aluminum antimonate (AlSbO4) [P2/c] (spin-restricted) was studied in r2SCAN+rVV10, where its formation energy equals -2.38 eV/atom.